Formula & System & Theory & ⁶⁹Ga quadrupole coupling constant [MHz] & ∫(ρ↑ − ρ↓) dV over the atom's Voronoi cell [electrons] \\
\hline
wurtzite gallium(III) nitride & scandium atom occupying a gallium lattice site complexed with a manganese atom occupying a gallium lattice site, charge +2, spin 1, about Cs symmetry, nucleus: Ga with 4 N at 1.92 to 2.04 Å, 3.18 Å from the atom with the most spin, mean of 2 alike & DD-PBE0 on HSE06 geometries & 31.1 & 0.008 \\